Simulation summary

Calculations on monoclinic TiVPd4 intermetallic (C2/m, no. 12) with PBEsol yield a lowest optical phonon at the zone centre (negative if imaginary) of 113.9 cm⁻¹.

With PBEsol, we obtain for Mg4CdHgS6 (P2/m) a bulk modulus of 79 GPa.

With HSE06, we obtain for orthorhombic Nb3Mo13 intermetallic (Amm2, no. 38) a density of states within about 0.4 eV of the Fermi level of 0.442 states/eV per atom.

With r²SCANh, we obtain for rhombohedral lead bismuth hafnium oxide PbBi2HfO6 (R3, no. 146) (cell parameters taken from CaBi2HfO6) a theoretical smallest direct gap of 3.328 eV.